crystal & symmetry & case & method & remark & result \\
\hline
HfZrTiS6 & P3m1 & +1.5% strain applied along the [11-20] axis & r2SCAN+D3(BJ) & without LO-TO splitting & highest optical phonon frequency at Γ 364 1/cm \\
NbW3Al4 & Pm & - & r2SCAN meta-GGA & - & lowest zone-centre optic mode frequency (negative when imaginary) 82.33 1/cm \\
MgCdSTe & P3m1 & -0.5% strain applied along the [0001] axis & revTPSS & - & average volume per atom 29.3 Å^3/atom \\
ordered Hf0.5Ti0.5Te2 & I-4m2 & - & DFT (PBEsol) & - & average volume per atom 27.9 Å^3/atom \\
Ca3AlN & Pm-3m & - & SevenNet-l3i5 (machine-learned potential) & - & polycrystalline shear modulus in the Voigt-Reuss-Hill approximation 33.79 GPa; isotropic Young's modulus in the Voigt–Reuss–Hill (VRH) scheme 84.37 GPa; second-order elastic constant C11 108.3 GPa; second-order elastic constant C12 29.73 GPa; second-order elastic constant C44 30.55 GPa; polycrystalline Poisson's ratio ν (Hill average) 0.249 \\
W6B3C & Amm2 & - & MS-B86bl & - & average volume per atom 11.4 Å^3/atom \\
ScMo2Si2 & P4/mbm & lattice fixed to that of ScNb2Si2 & DFT (PBEsol) & - & density of electronic states g(E) within roughly 0.2 eV on either side of the Fermi level 0.702 states/eV per atom \\
Ge5Si2C & Cmm2 & - & GFN1-xTB (tight binding) & - & lowest zone-centre optic mode frequency (negative when imaginary) 54.65 1/cm \\